First-principles data

crystal, space group, functional, remark, formation energy from the elements [eV atom⁻¹]
YAlH6, R-3m, DFT (PBEsol), -, -0.2
Sr2GeSe3, P-3m1, r2SCAN meta-GGA, -, -1.6
Ti2WB6, R-3m, rMS-RPBEl, -, -0.8
CaAuO2, C2/m, HSE06 hybrid DFT, -, -1.5
SrMgZn2, R-3m, HSE06 hybrid DFT, -, -0.1
TiTaRuAl5, P4/mmm, SevenNet-l3i5 (machine-learned potential), -, -0.3
LaAl2In3Te6, Cm, vdW-DF3-opt1, doubtful: it includes the strain energy of another functional's geometry, -0.5
La6Cu3Ni, Amm2, r2SCAN meta-GGA, -, -0.1
SrRuPb2O6, R-3, HSE06 hybrid DFT, -, -1.3
Sn2Pt2S7Te, Cm, PET-MAD-S 1.6 (machine-learned potential), -, -0.5
CdY4Zn2Al, R-3m, PET-OMAD-S (machine-learned potential), -, -0.4
ordered In0.75Al0.25Sb0.75As0.25, Pmm2, DFT (PBEsol), -, -0.1
LaYGa2In2, P-3m1, PET-OMAD-S (machine-learned potential), -, -0.5
KIrTe2, P-3m1, HSE06 hybrid DFT, -, -0.7
Rh3PtGa2, P2/m, r2SCAN meta-GGA, -, -0.5
Li4CuAsBrCl, Imm2, DFT-LDA, -, -1.0